[DFT-PBEsol] IrVB (space group Pnma): magnetic moment per atom = 0.00 Bohr magnetons per atom
[r2SCAN+rVV10] Pd4Mg4LiGeSb3 (space group Pmm2): reflectance contrast between polarisations at 633 nm = 9 points, red-green coordinate a* minus yellow-blue coordinate b* = 62
[r2SCAN+rVV10] ZB indium arsenide: ρ = 5.60 g cm⁻³, cohesive energy = 3.21 eV per atom [observed: density = 5672 kg/m³ (cubic -43m), cohesive energy = 3.1 eV per atom (298 K)]
[DFT-r2SCAN] Be4SeO7 (space group P63mc), temperature: 300: κL along the highest-κ direction at 300 K (r2SCAN, BTE) = 51.80 W/mK, average lattice thermal conductivity κL at 300 K without isotope scattering (Boltzmann transport equation, r2SCAN) = 50.78 W/mK, four-phonon contribution to the total scattering rate of heat-carrying phonons at 300 K (BTE, r2SCAN) = 2.7 %, mean free path above which phonons carry half of the heat at 300 K (Boltzmann transport, r²SCAN) = 170.0 nm, BTE-calculated LTC along the a axis at 300 K using r2SCAN = 51.80 W/mK, lattice thermal conductivity along the b axis at 300 K (BTE, r2SCAN) = 51.80 W/mK
[DFT-r2SCAN] Re8RuOs (space group Pm): shear modulus μ = 202 GPa, Young's modulus E = 515 GPa
[r2SCAN+U] Mn6PbBa7O20 (space group Cm): ρ = 6.33 g cm⁻³, energy relative to competing phases = 24 meV atom⁻¹
[DFT-HSE06] BeZnSi2N4 (space group I-4): magnetic moment per atom = 0.00 Bohr magnetons per atom
[DFT-r2SCAN] ReZr8 (space group C2/m), (010) face: WF = 4.07 eV
[r2SCAN+rVV10] radium telluride (space group Fm-3m): V/N = 46.9 Å³ per atom
[HSE06+D3] SnSb2F12 (space group Pa-3): calculated VBM–CBM gap = 5.81 eV
[DFT-r2SCAN] Pd6NbCa (space group Fm-3m), spin-orbit: if heavy: electrical resistivity of a square nanowire 8 nm wide at 300 K (r2SCAN, with any SOC correction) = 25.5 micro-ohm cm
[DFT-HSE06] V2PbBaO7 (space group P21/c): calculated VBM–CBM gap = 4.32 eV